When Al2Cu2Ni2TiZr [P-4m2] is calculated with r2SCAN meta-GGA, the bulk modulus K is 158 GPa.
We ran r2SCAN+U+rVV10 on KTlMoCl6 [P-31c] and found that its average electron effective mass is 8.20 m_e.